Simulation summary

1. Cd5Se3Te2 (R3m), +0.75% uniaxial strain along [0001]: HSE06 hybrid DFT average strain perpendicular to the loading direction -0.217 %
2. trigonal indium aluminum nitride InAlN$_2$ (#156), under uniaxial strain of +0.75% in the [0001] direction: r2SCAN meta-GGA average strain perpendicular to the loading direction -0.198 %
3. tetragonal V-Ru-Zn compound VRu$_2$Zn (#123), under uniaxial strain of -1.5% in the [110] direction: r2SCAN meta-GGA average strain perpendicular to the loading direction 0.519 %
4. trigonal RbNaTeCl$_6$ (#149), under uniaxial strain of -3.6% in the [1$\bar{1}$00] direction: r2SCAN meta-GGA average strain perpendicular to the loading direction 1.520 %
5. trigonal TiMoS$_3$Se (#156), under uniaxial strain of +1.5% in the [11$\bar{2}$0] direction: r2SCAN+D3(BJ) average strain perpendicular to the loading direction -0.346 %
6. D022 VPt$_3$, under uniaxial strain of -0.75% in the [110] direction: r2SCAN meta-GGA average strain perpendicular to the loading direction 0.194 %
7. 1T-TiSe2 (P-3m1), +2.4% uniaxial strain along [1-100]: r2SCAN+D3(BJ) average strain perpendicular to the loading direction -0.612 %
8. tetragonal yttrium scandium indium nitride YSc$_2$InN$_4$ (#139), under uniaxial strain of +1% in the [110] direction: r2SCAN meta-GGA average strain perpendicular to the loading direction -0.215 %
9. CdI2-type SiS2 (P-3m1), -0.5% uniaxial strain along [11-20]: r2SCAN+D3(BJ) average strain perpendicular to the loading direction 0.089 %
10. V8Rh (I4/mmm), +2.4% uniaxial strain along [001]: r2SCAN meta-GGA average strain perpendicular to the loading direction -0.757 %
11. rhombohedral yttrium tungsten nitride YWN$_3$ (#161), under uniaxial strain of -1% in the [11$\bar{2}$0] direction: r2SCAN meta-GGA average strain perpendicular to the loading direction 0.453 %
12. GdGa3O6 (R3), -1.2% uniaxial strain along [0001]: GGA-PBEsol average strain perpendicular to the loading direction 0.270 %
13. trigonal Hf$_2$CN$_4$ (#164), under uniaxial strain of +2% in the [0001] direction: HSE06 hybrid DFT average strain perpendicular to the loading direction -0.540 %